DFT results

Within DFT-r2SCAN, Y3MgRhIr2In2 (space group Amm2) is found to have an elastic constant (C44) of 30.2 GPa, an elastic constant (C55) of 48.7 GPa and an elastic constant (C66) of 53.1 GPa.
Within DFT-r2SCAN, MnSn2 (space group I4/mcm) is found to have a nearest neighbours (Mn–Sn) of 2.87 Å and a nearest neighbours (Mn–Mn) of 2.89 Å.
RbUTaO6 (space group Imma, orthorhombic) was studied in DFT-r2SCAN, where its electrons per atom (filled shells, Rb 4p) equals 6.0, its band centre from the valence band top (filled shells, Rb 4p) equals -9.49 eV, its electrons per atom (filled shells, U 6d) equals 1.7, its band centre from the valence band top (filled shells, U 6d) equals -3.32 eV, its electrons per atom (filled shells, U 5f) equals 2.4 and its band centre from the valence band top (filled shells, U 5f) equals -2.04 eV.
Within r2SCAN+rVV10, BaTi8S16 (space group P-3m1, trigonal) is found to have an interband ε2 (3 eV) of 3.6 and an interband ε2 (5 eV) of 8.4.
Within r2SCAN+rVV10, Ba2RhPtN (space group P4/mmm, tetragonal) is found to have a field gradient Vzz (N) of -4.76 ×10²¹ V/m², a field gradient's asymmetry (N) of 0.01, a quadrupole coupling size (N) of 2.35 MHz and a highest NQR line (N) of 1.77 MHz.
Na2LiTaSe4 (space group P-42m, tetragonal) was studied in r2SCAN+rVV10 shifted to the HSE06 gap, where its refractive index at 589 nm (across c) equals 1.94 and its refractive index at 589 nm (along c) equals 1.98.
Dy3NSe3 (space group Pnma, orthorhombic) was studied in DFT-r2SCAN, where its distance to the next valence band equals 0.00 eV.
Within DFT-r2SCAN, MgNiFe4O8 (space group C2/m, monoclinic) is found to have a mean spins with what they induce (Ni) of 1.84 μB.
Within DFT-r2SCAN, SrCuAsSe3 (space group P2_1/m, monoclinic) is found to have a mean Bader charge (Sr) of 1.50 e, a mean Bader charge (Cu) of 0.29 e, a mean Bader charge (As) of 0.72 e and a mean Bader charge (Se) of -0.84 e.
VS2 (space group R-3m, rhombohedral) was studied in r2SCAN+SOC, where its magnetic anisotropy constant equals -0.32 MJ/m³, its magnetic anisotropy energy equals -0.11 meV per magnetic atom and its spin magnetisation equals 0.21 T.
Sc3ZnO (space group Pm-3m, cubic) was studied in DFT-r2SCAN, where its volume equals 16.4 Å³ per atom.
Fr5OsO6 (space group C2/m, monoclinic) was studied in DFT-r2SCAN, where its hole mass (normal to the bc plane) equals 4.0 m_e, its hole mass (along c) equals 5.3 m_e and its hole mass (along b) equals 7.6 m_e.
Within DFT-r2SCAN, La8CoNi2Rh (space group P2/m, monoclinic) is found to have a site moments (Co) of 0.10 μB.
Ba2IrPdGa6 (space group R-3m, rhombohedral) was studied in DFT-r2SCAN, where its shear modulus equals 37.3 GPa, its Young's modulus equals 96.5 GPa, its Poisson ratio equals 0.29, its density equals 7.36 g/cm³, its hydrostatic bulk modulus equals 77.1 GPa and its universal anisotropy index equals 1.2.
Within r2SCAN+rVV10, BaGa2Se4 (space group I422, tetragonal) is found to have a volume of 28.5 Å³ per atom.
Within r2SCAN+rVV10, C22H12S2 (space group P1, triclinic) is found to have an electron mass (at 3° from the normal to the ac plane) of 2.6 m_e, an electron mass (at 4° from the normal to the bc plane) of 6.7 m_e and an electron mass (at 2° from c) of 13 m_e.